Computed values

crystal	symmetry	functional	remark	energy of formation [eV per atom]
TaTi2Si3	P2/m	r2SCAN+SOC	-	-0.43
ScPtNiSn	F-43m	PET-OMat-S (machine-learned potential)	-	-0.72
CoIr3Sb4P4	P1	PBEsol	-	-0.55
Sr2CaTaO6	C2/m	PBEsol	-	-2.88
Cu7Al	R-3m	r²SCAN	-	-0.01
HfSnPtS2Se4	Cm	r2SCAN+D3(BJ)	-	-0.84
Ag2Al6AsP3Te4	Fmm2	PET-OMat-S (machine-learned potential)	-	-0.43
TiPdGe	P-6m2	r2SCAN+rVV10	doubtful: it includes the strain energy of another functional's geometry	-0.67
ordered RbAu3Sn0.5Si0.5	R3m	PBEsol	-	-0.20
YScSi	I4/mmm	PET-OMat-S (machine-learned potential)	-	-0.66
In2Ga2BAs5	R3m	r²SCAN	-	-0.16
InGa2Sb3	C2221	HSE06	doubtful: it includes the strain energy of another functional's geometry	0.02
ordered Ga0.5Al0.5Sb	I-42d	r2SCAN+D4	doubtful: it includes the strain energy of another functional's geometry	-0.22
PtPd3As	C2/m	HSE06	doubtful: it includes the strain energy of another functional's geometry	-0.43
GaB7In4P8As4	Fmm2	r²SCAN	-	-0.05
CaAgGe2	Pnma	MACE-MPA-0 (machine-learned potential)	-	-0.37